## BaAg2S2 [P-3m1]
r²SCAN results
density: 5.75 g/cm³
energy above competing phases: 26 meV/atom
cohesive energy: 3.79 eV/atom

## TiPt2Cu [P4/mmm]
r2SCAN+rVV10 results
density: 14.68 g/cm³
energy above competing phases: 143 meV/atom
cohesive energy: 6.00 eV/atom
states at Fermi level: 0.91 per eV per atom